DFT results

Substitutional tantalum on the hafnium site paired with substitutional scandium on the hafnium site in m-HfO2 (charge -1, spin 1/2, about C1 symmetry, nucleus: Ta with 7 O at 2.01 to 2.24 Å, part of the defect and with the most spin) was studied in HSE (remark: transition-metal guests' couplings missed their lab check; much of the isotropic part may be the PAW potential's error; the PAW potential made test molecules' isotropic parts too large; the orbital term is left out, and may be large; the isotropic part lacks core polarization; in a test radical the isotropic part was over 25% off the all-electron value), where its A_iso(¹⁸¹Ta) equals -461 MHz.